diffusion of the pair of substitutional Cl and a vacancy on Si sites along the (114)[1-10] symmetric tilt grain boundary in C11b WSi2; RPBE (remark: not checked against measurements); energy change on moving the defect from bulk WSi2 to the boundary (negative if energetically favourable) -2.71 eV